Simulation summary

Task: estimate the HSE06 ΔSCF on r²SCAN+rVV10 geometries result for a surface Ge atom (bonded to Si and 3 Ge; 2.7 Å below the surface's top heavy atom; one of 3 alike) of Si0.5Ge0.5(100) slab with one Si-bound OH and one Ge-bound H per dimer, alternating between the two sides of the row (remark: one random arrangement of the alloy; a 3p hole stands in for the 3d one).
Answer: EB(Ge 3d5/2) (E_vac = 0, calibrated to one experimental line) 33.38 eV and binding energy offset of the germanium 3d5/2 photoemission peak from the substrate's own peak -0.04 eV